crystal  theory  average DOS within approximately ±0.2 eV of the Fermi level [states/eV per atom]  mean Fermi speed [10⁵ m/s]  Voigt–Reuss–Hill shear modulus [GPa]  Young's modulus (Voigt–Reuss–Hill average) [GPa]  elastic stiffness coefficient c11 [GPa]  elastic stiffness coefficient c12 [GPa]  experiment
Al  DFT-PBE  0.388  14.99  32.37  85.38  115.2  60.07  shear modulus = 25 GPa (fcc, 298 K), Young's modulus = 68.9 GPa (fcc), C11 = 108.2 GPa (single crystal, 293 K, isothermal), C12 = 61.3 GPa (fcc)